| compound | space group | system | theory | remark | result | lab value |
|---|---|---|---|---|---|---|
| Sr₇HoAl₁₆Si₁₆O₆₄ | #147 | - | DFT (r2SCAN) | - | D_calc 3.17 g/cc; formation energy ΔE_cp relative to the most competing phases 38 meV/atom; electronic DOS g(E_F) 0.10 per eV per atom | - |
| nickel gallium boride (Ni₂₀Ga₃B₆) | #225 | - | DFT (r2SCAN) | - | shear elastic modulus 90 GPa; tensile modulus 239 GPa | - |
| CuAsO₄ | #15 | - | DFT (r2SCAN) | - | magnetization M 0.00 μ_B/atom | - |
| ZrFeP | Pnma | - | DFT (r2SCAN) | - | bulk modulus K 158 GPa | - |
| GdCrTeO6 | P-31c | - | DFT (r2SCAN) | - | D_calc 6.37 g/cc; formation energy ΔE_cp relative to the most competing phases -17 meV/atom; E_coh 5.30 eV atom⁻¹ | - |
| diantimony triselenide (Sb₂Se₃) | #14 | - | hybrid DFT (HSE06) | - | computed band gap 1.46 eV | Sb2Se3 (phase not stated): band gap = 1.2 eV (direct, approximate value) |
| Ba2NbVO6 | I4/mmm | neutral O vacancy, O-rich | DFT (r2SCAN) | - | energy of formation 5.22 eV | - |
| Y2In | Pnma | (110) surface | DFT (r2SCAN) | - | workfunction 3.29 eV | - |
| calcium silver fluoride (CaAgF₄) | #140 | - | hybrid DFT (HSE06) | - | computed smallest valence-to-conduction band separation at the same k-point 3.22 eV | - |
| gallium chromium telluride (GaCr₄Te₈) | #216 | (1 0 0) surface plane | DFT (r2SCAN) | - | CH₄ adsorption energy ΔE_ads in the molecular state from r2SCAN -0.06 eV | - |
| Er₅P₄S | #87 | - | DFT (r2SCAN) | 100% if the elements aren't told apart | dominant facet family's share of the equilibrium crystal shape (ECS) area 67 % | - |
| La₂Cu(SeO₃)₄ | #14 | - | DFT (r2SCAN) | - | D_calc 4.71 g/cc; formation energy ΔE_cp relative to the most competing phases -21 meV/atom; E_coh 4.68 eV atom⁻¹ | - |
| A15 elemental chromium | - | (2 1 0) surface plane, ISPIN = 1 | DFT (r2SCAN) | - | surface energy per unit area 3.70 J/m^2 | Cr (phase not stated): mean surface energy = 2.3 J/m² (at melting point) |
| intermetallic TmIr | #221 | (1 1 1) surface plane | DFT (r2SCAN) | - | surface energy per unit area 1.90 J/m^2 | - |
| magnesium beryllium selenide (MgBeSe₂) | #122 | Au dopant on a Mg site | r2SCAN, against HSE06's band edges | - | acceptor charge transition level referenced to the VBM 1.63 eV; deepest defect level measured from the nearest band edge 1.63 eV | - |
| ordered BaSr₀.₈₇₅Ca₀.₁₂₅BiInO₆ | #1 | (1 -1 1) surface plane | DFT (r2SCAN) | may be polar | surface energy per unit area 1.11 J/m^2 | - |
| Mo16Ni31Ir | Fmm2 | - | DFT-PBEsol | - | heat of formation -0.11 eV atom⁻¹ | - |
| La3HgO2 | Immm | (001) surface | DFT (r2SCAN) | - | surface energy per unit area 0.83 J/m^2 | - |
| n = 2 Ruddlesden–Popper Sr₃Ti₂O₇ | - | (0 0 1) surface plane | the study of adsorption in HSE06+D4 (starting from r2SCAN's structures) | - | adsorption energy E_ads of H₂O calculated using HSE06 with the D4 dispersion correction -0.93 eV | - |
| barium gallium tin oxide (Ba₇Ga₃₂SnO₅₆) | #5 | ISPIN = 1 | DFT (r2SCAN) | - | D_calc 4.89 g/cc; E_coh 5.02 eV atom⁻¹ | - |
| ReB2-type manganese diboride | #194 | (11-22) surface plane | DFT (r2SCAN) | - | workfunction 3.63 eV | MnB2 (P6/mmm): work function = 4.14 eV (thermionic constant term, thermionic emission) |
| intermetallic TaVW | #74 | isolated Cu solute atom | DFT (r2SCAN) | - | solution energy of Cu 1.35 eV; heat of solution of copper at its solubility limit 1.35 eV; ΔV per Cu atom -4.4 Å^3; heat of solution at saturation minus that from the element 0.00 eV | - |
| nickel iron selenide (NiFe₂Se₄) | #12 | - | DFT (r2SCAN) | - | minimum site-exchange energy of two unlike atoms 0.02 eV | - |
| SrMg15Ta8N24 | P1 | (010) surface | DFT (r2SCAN) | - | surface energy per unit area 1.11 J/m^2 | - |
| Na₂ZnGeO₄ | #7 | - | hybrid DFT (HSE06) | - | computed band gap 4.60 eV | - |
| Mg₁₆Sn₈Ge₈P₃₁N | #1 | - | r2SCANh | - | computed band gap 2.05 eV | - |
| yttrium cobalt germanide (YCo₂Ge₂) | #139 | (0 0 1) surface plane | DFT (r2SCAN) | - | H₂ adsorption energy ΔE_ads in the molecular state from r2SCAN -0.14 eV | - |
| rubidium copper thorium telluride (RbCuThTe₃) | #63 | (0 1 0) surface plane, against: InP | r2SCAN+rVV10 | - | semilocal ionisation potential IP = E_vac − E_V 3.08 eV; semi-local DFT electron affinity (EA) 1.76 eV | - |
| cadmium gallium oxide (Cd₂Ga₂O₅) | #160 | - | DFT (r2SCAN) | - | heat of formation -1.54 eV atom⁻¹ | - |
| Co2NbGa | P4/mmm | - | r2SCAN+rVV10 | - | shear elastic modulus 83 GPa; tensile modulus 219 GPa | - |
| indium triphosphide (InP₃) | #166 | - | DFT (r2SCAN) | - | D_calc 4.23 g/cc; E_coh 3.28 eV atom⁻¹; electronic DOS g(E_F) 0.10 per eV per atom | - |
| CaGe₄O₉ | #5 | (1 0 0) surface plane | DFT (r2SCAN) | - | ionization potential 7.43 eV | - |